Computed values

We ran r2SCAN meta-GGA on Pt5InSi (P4/mmm) and found that its magnetization M is 0.00 Bohr magnetons per atom.